Compound & System & Functional & Remark & C_Q(¹¹⁵In) [MHz] \\
\hline
amorphous InGaZnO4 (cooled at 3 K/ps) & In atom (bonded to 5 O at 2.09 to 2.23 Å), defect-free, quenched sample 1 & LAK on r²SCAN geometries & such values missed their lab check, which had only other elements; a learned potential made the glass & 365 \\